First-principles data

Sr2CuF6 (Cmce, no. 64), start: HSE06 / spin-polarised G0W0 from HSE06 (with r2SCAN+U's spin-orbit coupling added) / HSE06+G0W0 band gap with spin-orbit coupling: 8.36 eV / CBM spin splitting (G0W0+SOC, HSE06 starting point): 0.81 eV / HSE06+G0W0+SOC energy of the lowest empty d level relative to the conduction band minimum: 0.00 eV
MgInAlTe4 (I-4, no. 82) / G0W0 with spin-orbit coupling / calculated band gap: 1.99 eV
Mg2Ni7 (C2/m, no. 12), (11-1)-oriented surface / DFT (PBEsol) / surface energy: 2.06 J m⁻²
B2 CaCd (Pm-3m, no. 221) / r2SCAN meta-GGA / volume per atom: 27.8 Å3/atom
AgMg2GaS4 (I-42m) / r2SCAN meta-GGA / formation enthalpy: -1.14 eV/atom
ordered ZnTe0.2S0.8 (I-4m2, no. 119) / derived from the RPA on formation and cohesion (on r2SCAN's orbitals) / mass-specific heat of formation −ΔHf/m from the RPA: 1.506 kJ/g
Fe3Ni4Al (I4/mmm) / r2SCAN meta-GGA / total magnetic moment per atom: 1.38 μB/atom
La2IrO6 (P2_1/c, no. 14) / r2SCAN meta-GGA / total magnetic moment per atom: 0.00 μB/atom
W3MnB3 (Cmcm) / r2SCAN meta-GGA (remark: the magnetic order is undecided) / total magnetic moment per atom: 0.27 μB/atom
IrSbTe (P2_13, no. 198) / HSE06+D3 / HSE06 bulk modulus: 159 GPa / HSE06 shear modulus G: 101 GPa / modulus of elasticity (HSE06): 250 GPa / mean sound speed: 3.273 km s⁻¹ / G_min: 88.1 GPa
BaPtSi3 (I4mm) / r2SCAN meta-GGA / total magnetic moment per atom: 0.00 μB/atom
Nd2ThSi4 (Immm, no. 71) / r2SCAN meta-GGA (remark: 4f moments left out) / total magnetic moment per atom: 0.00 μB/atom
Bi6O8S (R-3) / r2SCAN meta-GGA / bulk modulus K: 18 GPa
CuFe2GaTe4 (I-42m, no. 121) / r2SCAN+rVV10 / formation enthalpy: -0.13 eV/atom
Fe2Co5 (C2/m) / r2SCAN meta-GGA / bulk modulus K: 200 GPa
Ca3Zn2Ge3 (Cmcm, no. 63) / r2SCAN meta-GGA / formation enthalpy: -0.61 eV/atom
Ta5NiRu6 (Immm, no. 71), (121)-oriented surface, ISPIN = 1 / r2SCAN meta-GGA / surface energy: 2.66 J m⁻²
NiPdSi (P-62m, no. 189) / r2SCAN meta-GGA / bulk modulus K: 205 GPa
BaZr(BO3)2 (R-3, no. 148) / r2SCAN+rVV10 / formation enthalpy: -3.22 eV/atom
SiTeS (C2/m, no. 12), (40-1)-oriented surface / r2SCAN+rVV10 / surface energy: 0.15 J m⁻²
Hf8C3N4 (C2/m, no. 12) / the RPA on the bulk modulus (on r2SCAN's orbitals) / RPA bulk modulus: 249 GPa
ScTi3N4 (Cmmm, no. 65) / PBEsol+DMFT at 600 K / magnetic-ion share of the DMFT DOS at the gap edge where that share is smaller (0 if gapless or if a wide band sets the gap): 0.00 %
Ti5MoN6 (P-3m1, no. 164) / r2SCAN meta-GGA / formation enthalpy: -1.66 eV/atom
laihunite (Fe3Si2O8) / HSE06 hybrid DFT / total magnetic moment per atom: 0.00 μB/atom
La2Co2O3Se2 (I4/mmm, no. 139) / the RPA on the spins' coupling (on r2SCAN+U's orbitals) / FM stabilisation energy in the random-phase approximation (RPA): -22 meV per magnetic atom
double perovskite Sr2LuRuO6 / r2SCAN meta-GGA / total magnetic moment per atom: 0.00 μB/atom
C16H12N2ClF (P-1, no. 2), (01-1)-oriented surface / r2SCAN+rVV10 / surface energy: 0.12 J m⁻²
Sr3Al2O6 (I4/mmm) / diffusion Monte Carlo on cohesion (with LDA's fixed nodes) / cohesive energy E_coh from diffusion quantum Monte Carlo: 5.839 eV/atom
FeIr (Pm-3m, no. 221) / r2SCAN meta-GGA / volume per atom: 13.4 Å3/atom
TaNiP (P-62m, no. 189), double counting: fixed, bands: r2scan, kelvin: 600 / r2SCAN+DMFT at 600 K with a fixed double counting, paramagnetic / DMFT-calculated electronic gap of the paramagnet: 0.0 eV / DMFT mass enhancement: 1.07
Ca3Pd (Pnma) / r2SCAN meta-GGA / bulk modulus K: 29 GPa
LaMn2P2 (I4/mmm, no. 139) / r2SCAN+DMFT at 600 K with a fixed double counting / magnetic-ion share of the DMFT DOS at the gap edge where that share is smaller (0 if gapless or if a wide band sets the gap): 0.00 %